DFT results

At the HSE06 level, cubic RbIF₆ (Fm3̄m, cubic) shows a calculated bandgap of 5.50 eV. According to PBE, La2CdO2Se2 (P42/nmc) has a net magnetic moment μ of 0.00 μB/atom. At the PBEsol+DMFT at 600 K with a fixed double counting, paramagnetic level, orthorhombic NaFe₂AsN (Cmcm, orthorhombic) (double counting: fixed, kelvin: 600) shows a PM-state E_gap (DMFT) of 0.0 eV, a DMFT mass enhancement 1/Z of 2.4, an electronic specific heat coefficient γ per formula unit from dynamical mean-field theory of 27.9 mJ/(mol K²), a DMFT long-time local moment along one axis in the paramagnetic state, maximum over sites of 1.0 μ_B and a maximum instantaneous local moment along a single axis (DMFT) of 2.09 μ_B. At the r²SCAN level, MnCr2O6 (Pnnm) shows a net magnetic moment μ of 0.11 μB/atom.